Computed values

YSc2Sb in Cmcm by r2SCAN+rVV10 → elastic tensor component C11 96.3 GPa, elastic tensor component C12 41.5 GPa, elastic tensor component C13 52.4 GPa, elastic tensor component C22 121 GPa, elastic tensor component C23 43.8 GPa, elastic tensor component C33 116 GPa